4H-SiC, B_{C}-H_{i} pair, C(k) site, total magnetization 1 μ_B (q = -1) and 0 μ_B (q = -2)
functional: DD-r2SCAN
remark: one charge is never the lowest (negative U); the pair isn't bound at some charges; such values missed their lab check
E_rel (q = -1, from the q = -2 geometry): 0.96 eV

MoCl4* + Al* → MoCl3* + AlCl* on Mo(321) predosed to 5.4 Al per nm², A = 1.11 nm²
functional: r2SCAN+rVV10//rev-vdW-DF2
remark: the same calculation in rev-vdW-DF2 missed its lab check on clean surfaces' barriers; the clean surface was searched harder than the layer; only an estimate, as no saddle converged
coverage-induced shift of the transition-state energy from its clean-surface value, both relative to the gas phase: 2.21 eV

ZrF4 (bulk) [C2/c], etch reaction ZrF4(s) + H2O(g) → ZrF3(OH)(g) + HF(g)
functional: RPBE//r2SCAN+rVV10
remark: only r2SCAN+rVV10 has a lab check's verdict
overall reaction energy, normalized per atom removed: 0.94 eV

Rh [Fm-3m, #225], free-standing (110) nanofilm (thickness 1.21 nm), 9 atomic planes, ordered array of 9.8 F adatoms per nm² on the upper surface, at 300 K, current flow in the [1-10] direction
functional: r2SCAN meta-GGA
remark: not checked against measurements; magnetic here, unlike the bulk, perhaps spuriously; functionals differ widely on its moments
ballistic conductance divided by width (G_b/W): 22.3 G₀/nm
ballistic conductance normalised to cross-sectional area: 1.43 ×10¹⁵ S/m²
conductance per unit cross section relative to bulk in the ballistic limit: 0.617
bulk-normalized conductivity (CRTA, same τ as bulk): 0.446
relative contribution of the majority spin channel to the total ballistic conductance: 54 %
G_bal/G_bal,clean along the same crystal direction: 0.856

MgAl2O4 (amorphous), one He atom, lowest-energy interstitial site of one cell, centre 2.5 Å from the nearest pristine host atom, shortest contact with the host He···Mg 2.51 Å
functional: r2SCAN on r2SCAN+rVV10 geometries
remark: not checked against measurements; a learned potential made the glass
ΔE_sol (free gas → dissolved state, negative if exothermic): 0.11 eV

amorphous In-Zn mixed oxide with a molar In-to-Zn ratio of 1:2, Zn atom (bonded to 4 O at 1.93 to 2.09 Å), melt-quench model no. 3, without defects
functional: r2SCAN with semicore states
remark: such values missed their lab check; a learned potential made the glass
zinc-67 quadrupolar coupling C_Q: -14.1 MHz

diffusion of the Ni self-interstitial along the coincidence interface of NiAl(110) with N-terminated wurtzite AlN(000-1), near-coincidence 8:11 cell, rotated through 12.4°, AlN layer under 3.7% and -2.7% in-plane strain
functional: DFT (PBEsol)
remark: the same calculation in r2SCAN missed its lab check; an idealized interface; a path might leave an antisite behind; may depend on the cell's width
activation energy for migration along [001]: 2.05 eV
lowest activation energy for migration along the boundary minus that in the bulk: 1.25 eV
migration barrier in the easiest direction minus the bulk's, plus the segregation energy: -2.17 eV

amorphous Ru45W30N25, melt-quenched, atoms at rest
functional: LDA + Kubo-Greenwood on PBEsol geometries
remark: the same calculation in r2SCAN missed its lab check on glasses; a learned potential made the glass
residual resistivity: 155 uOhm cm

amorphous In-Zn mixed oxide with a molar In-to-Zn ratio of 1:5, Zn atom (bonded to 4 O; 3.85 Å from the defect) (the lower in shift of 2 such) at two interstitial H from a split H2 (charge 0; as one H on metal and a hydroxyl; the metals nearest to either H are Zn at 1.6 Å, Zn at 2.4 Å, Zn at 2.5 Å, In at 2.6 Å and In at 2.7 Å)
functional: r2SCAN meta-GGA
remark: not checked against measurements; a learned potential made the glass; includes a lasting rearrangement of the glass; with the core hole its sign may differ
initial-state Zn 1s core-level binding energy shift relative to the Zn average in the defect-free film: 0.18 eV
initial-state Zn 1s core-level binding energy shift relative to the same atom in the defect-free structure: 0.03 eV

bare amorphous HfO2 plus 10.0 HBr/nm², recoil ejection of H3O from the surface, non-covalently held H3O, kicked as one body along the outward surface normal, O depth 1.36 Å from the topmost atom, 1.19 nm² cell, 0 K
functional: r2SCAN molecular dynamics
remark: not checked against measurements; it's an ion on the surface but leaves neutral, so this includes moving an electron; it passes close to another atom; a learned potential made the glass; the threshold for a recoil of one of its atoms alone could be quite different
threshold recoil energy: 6.00 eV
ratio of threshold recoil energy to frozen-atom removal energy: 1.10

amorphous In-Zn mixed oxide with a molar In-to-Zn ratio of 5:1, In atom (bonded to 6 O at 2.06 to 2.46 Å), melt-quench model no. 5, without defects
functional: r2SCAN with semicore states
remark: such values missed their lab check, which had only other elements; a learned potential made the glass
¹¹⁵In NQCC (C_Q): 176 MHz

reaction Co(iPr-amd)2(g) → Co(s) + 15/2 C(s) + 2 N2(g) + 17/2 CH4(g), iPr-amd: N,N'-diisopropylacetamidinate
functional: optB88-vdW//rev-vdW-DF2
remark: this method missed its lab check, putting depositions too far uphill
ZPE-uncorrected reaction energy (electronic energies only): -4.57 eV
reaction Gibbs energy at 200 °C with all gaseous species at partial pressures of 1 bar: -11.61 eV
reaction Gibbs energy at 300 °C with all gaseous species at partial pressures of 1 bar: -12.90 eV
reaction Gibbs energy at 400 °C with all gaseous species at partial pressures of 1 bar: -14.16 eV

wurtzite AlN [P63mc, #186], Ti_{Al}-Zr_{Al} pair, charge -2, atom: Ti with 4 N at 2.05 to 2.10 Å and 1 Zr at 2.60 Å, part of the defect
functional: r2SCAN ΔSCF
remark: such values missed their lab check, which had only other elements
Ti 2p core-level binding energy shift relative to substitutional Ti on the Al site in charge state +1: -5.31 eV
Ti 2p BE shift due to initial-state effects, relative to the Ti-on-Al defect at q = +1: -4.57 eV
final-state component of the Ti 2p CLS (vs. Ti_Al with q = +1): -0.74 eV

clean Pt(111) surface, surface Pt atom (bonded to H and 9 Pt; 0.1 Å above the adsorbate-free surface's top heavy atom; one of 3 alike) beside the adsorbed product of the step NH3 → NH2* + H* (NH3 dissociates at a bond to H), surface coverage 0.94 nm⁻²
functional: r2SCAN+rVV10
remark: the program warned about the relaxation's electronic state; the product may have lower forms
d(Pt–H): 1.84 Å
shortest Pt–Pt bond length: 2.73 Å
d_max(Pt–Pt): 2.85 Å

fluorinated wurtzite ZnO(10-10), with 11.9 F per nm², Si atom (bonded to N and 3 C) of intact adsorbed SiMe3(NMe2), coverage 0.75 per nm²
functional: PBEsol ΔSCF on r2SCAN+rVV10 geometries
remark: not checked against measurements; the surface is metastable, as it has a lower form; a bond of the surface opens
Si 2p3/2 core-level shift (CLS) referenced to Si with one N and 3 C neighbors in the free SiMe3(NMe2) molecule: 1.31 eV

wurtzite GaN, As_{N}-Mn_{Ga} pair, charge +2, spin 1, about C3v symmetry, nucleus: As with 1 Mn at 2.23 Å and 3 Ga at 2.32 Å, part of the defect, 2.23 Å from the atom with the most spin
functional: DD-PBE0 on HSE06 geometries
⁷⁵As nuclear quadrupole coupling constant: 151 MHz
N↑ − N↓ in the atom's Voronoi cell: -0.115 electrons

the aqueous half-reaction [WOF4(OH)]⁻ + H⁺ + e⁻ ⇌ [WOF4(H2O)]⁻
functional: ωB97M-V/SMD//B3LYP-D4 with no outer waters
remark: this method missed its lab check; the method's mean absolute error on like measurements is 0.49 V
standard-state reduction potential referenced to SHE: -0.22 V

α-cristobalite SiO2(101) surface with 4.9 single silanol groups/nm², reaction O-SnBr3* + H2O → O-SnBr2(OH)* + HBr (co-reactant's ligand exchange; following O-H* + SnBr4 → O-SnBr3* + HBr; the grafted Sn is bonded to one O of the surface), simulation cell of area 1.63 nm²
functional: transition-state theory on HSE06-D3(BJ)//r2SCAN+rVV10 with a ωB97M-V cluster correction
remark: r2SCAN+rVV10 missed its lab check on barriers; the products lie above the transition state
log10 of the first-order rate constant in s⁻¹ for barrier crossing from the adsorbed state at 400 °C: 3.4

reaction Hf(NH3)CpCl* → HfCpCl* + NH3* on Hf/N-terminated HfN(100)
functional: harmonic transition-state theory on r2SCAN+rVV10//rev-vdW-DF2
remark: the same calculation in rev-vdW-DF2 missed its lab check on barriers
log10 of the forward rate constant in s⁻¹ at 200 °C: 11.2
log10 of the forward rate constant in s⁻¹ at 300 °C: 11.5
log10 of the forward rate constant in s⁻¹ at 400 °C: 11.7
log10 of the reverse rate constant in s⁻¹ at 300 °C, per site at unit coverages: 4.3

hafnon (HfSiO4), P_{Si}-Vac_{Hf} pair, q = -1
functional: r2SCAN meta-GGA
remark: such values missed their lab check
initial-state O 1s core-level binding-energy shift relative to the perfect crystal (single atom 2.9 Å from the defect center, highest value among 3 inequivalent sites at that distance): 0.30 eV
initial-state ΔBE(Si 2p) vs. defect-free crystal (single atom at r = 2.9 Å from defect center): -0.19 eV
initial-state ΔBE(O 1s) vs. defect-free crystal (single atom at r = 3.0 Å from defect center): -1.78 eV
initial-state ΔBE(O 1s) vs. defect-free crystal (single atom at r = 3.2 Å from defect center): 1.76 eV
initial-state ΔBE(Si 2p) vs. defect-free crystal (single atom at r = 4.0 Å from defect center): -0.82 eV
initial-state ΔBE(O 1s) vs. defect-free crystal (single atom at r = 4.1 Å from defect center): -1.15 eV

the product complex of the gas-phase abstraction Sc(acac)3 + OH → Sc(CH3C(O)CHC(CH2)O)(acac)2 + H2O, doublet; acac: acetylacetonate
functional: ωB97X-D3(BJ)
r(C–H) of the scissile bond: 2.86 Å
Mayer bond order for the carbon–hydrogen bond that undergoes cleavage in the reaction: 0.00
oxygen–hydrogen distance for the bond that the reaction forms: 0.98 Å
Mayer bond order (MBO) of the O–H bond created during the reaction: 0.97

amorphous 2:3:1 indium-gallium-zinc oxide, O atom (bonded to 1 In, 1 Ga and 1 Zn at 1.82 to 2.07 Å), melt-quench model no. 4, without defects
functional: LAK on r2SCAN geometries
remark: such values missed their lab check; a learned potential made the glass; the sign means little, as η is near 1
C_Q (e²qQ/h) of ¹⁷O: -5.14 MHz

N_O defect near the interface between amorphous Al2O3 and the amorphous In3GaZn2O8 beneath it, d_int = 0.1 Å (in a-In3GaZn2O8, from interface #1)
functional: r2SCAN meta-GGA
remark: one site in one model; a metastable level in HSE06; the glass itself may hold the carrier; the same calculation in HSE06 missed its lab check
(+1/0) charge transition level above the VBM of amorphous In3GaZn2O8: 0.56 eV
(0/-1) charge transition level above the VBM of amorphous In3GaZn2O8: 0.80 eV

GaP [F-43m], interstitial Li at the P core of the perfect 60° dislocation, Burgers vector 1/2⟨110⟩, line along ⟨110⟩, glide plane (111), core structure: glide set, with a 5/7 ring and a single period, one defect per 15.4 Å of line
functional: r2SCAN meta-GGA
remark: this method missed its lab check in Si; includes the potential of a charged line, which depends on the cell
defect–dislocation interaction energy, attraction counted as positive, Fermi energy 0.38 eV above the valence band edge: 0.78 eV
defect–dislocation interaction energy, attraction counted as positive, Fermi energy 1.11 eV above the valence band edge: 0.78 eV

MoP [P-6m2, #187], Os diffusion by exchange with a vacancy, P sublattice, paired with V_P, rich limits at the elemental references or the onset of spontaneous vacancy formation, other compounds not considered
functional: RPBE on r2SCAN geometries
remark: the same calculation in r2SCAN missed its lab check; an upper bound; diffusion in real samples may be far faster
activation energy of diffusion with equilibrium vacancies, Mo-rich: 2.76 eV
activation energy of diffusion with equilibrium vacancies, P-rich: 4.01 eV

Ga vacancy near the pseudomorphic Al0.5Ga0.5N/GaN(0001) interface, 6.2-Å depth in GaN relative to interface 1, (0001) (Ga-polar) GaN face adjoining Al0.5Ga0.5N, bonded to 4 N atoms
functional: HSE06 hybrid DFT
remark: one site in one model; the defect moves or rebonds away from this site; a broken-symmetry spin state; this method missed its lab check
effective correlation energy U for defect charge q = +2: 0.05 eV
effective correlation energy U for defect charge q = +1: -0.27 eV

Si-N bond-breaking reaction in wet etching of silicon nitride by aqueous F⁻ (cluster model SiF3-N(SiH3)2), 4 additional explicit H₂O, etchant at 1 mol L⁻¹, alternative pathway (associative) rather than the lowest found
functional: LC-ωPBE-D3(BJ)/SMD//B3LYP-D4
remark: this method missed its lab check; rough, as a constrained structure stands in for a saddle; ωB97M-V's Si-N barriers are far below those from measured etch rates
effective activation Gibbs energy at 25 °C (maximum rise above the lowest preceding minimum, reactants included): 49.2 kJ mol⁻¹

MgO [Fm-3m, #225], Li_{Mg}-Vac_{O} pair, charge 0, spin 1/2, about C4v symmetry, nucleus: O with 6 Mg at 2.09 to 2.13 Å, 3.67 Å from the atom with the most spin, mean of 4 alike
functional: r2SCAN on HSE06 geometries
¹⁷O NQCC: -0.59 MHz
N↑ − N↓ in the atom's Voronoi cell: 0.019 electrons

amorphous 1:3:2 indium-gallium-zinc oxide, O atom (of a hydroxyl; neighbours Ga at 1.91 Å (which has 4 O), Zn at 2.02 Å (4 O), In at 2.53 Å (5 O); H at 0.975 Å; 0.98 Å from the defect) at interstitial H (charge +1; as a hydroxyl; nearest metals Ga at 2.4 Å, Zn at 2.5 Å, Ga at 2.9 Å, In at 3.0 Å and In at 3.0 Å), broadening width 1 eV, energies corrected to reproduce the experimental peak in ZnO
functional: r2SCAN with half a core hole
remark: such values missed their lab check; a learned potential made the glass
O K-edge XANES onset energy at σ = 0.25 Mb: 534.34 eV
center of gravity of the O K-edge absorption from 528 to 548 eV: 540.08 eV
energy of the sole O K-edge XANES peak: 539.2 eV

α-Al2O3(0001) (hydroxylated, 15.3 μ-OH/nm²), ordered monolayer of the aminosilane C10H16F9NSi (O-H* + R-SiMe2(NMe2) → O-SiMe2R* + HNMe2, R = 1H,1H,2H,2H-perfluorohexyl), 2.04 molecules/nm², 2 per cell
functional: r2SCAN+rVV10 on rev-vdW-DF2 geometries
remark: this kind of calculation missed its lab check; such changes were mostly too negative
work function change upon coating (vacuum level shift, no band bending): 1.04 eV

Al(N(CH3)2)(C2H5)* → Al(C2H5)* + N(CH3)2* on the Al-terminated D0_23-ZrAl3(110) surface
functional: harmonic transition-state theory on optB88-vdW//rev-vdW-DF2
remark: the same calculation in rev-vdW-DF2 missed its lab check on barriers
log10 of the forward rate constant in s⁻¹ at 200 °C: 6.0
log10 of the forward rate constant in s⁻¹ at 300 °C: 7.4
log10 of the forward rate constant in s⁻¹ at 400 °C: 8.3
log10 of the reverse rate constant in s⁻¹ at 300 °C, per site at unit coverages: 6.8

hydroxylated bixbyite In2O3(111), with 3.4 bridging OH per nm², surface In atom (bonded to 5 O, and to N of the adsorbate; 1.1 Å below the adsorbate-free surface's top heavy atom) beside the adsorbed product of the step O-Sn(NMe2)3* + H2O → O-Sn(NMe2)2(OH)* + HNMe2 (earlier: Sn(NMe2)4 binds at O-H and loses NMe2 as HNMe2), coverage 0.56 per nm²
functional: PBEsol ΔSCF on r2SCAN+rVV10 geometries
remark: its lab check passed, but had no case like this; its calibration, in a metal, may not carry over; the product may have lower forms
E_B(In 3d5/2) (adsorbate-free surface E_vac = 0, calibrated to one experimental line): 448.27 eV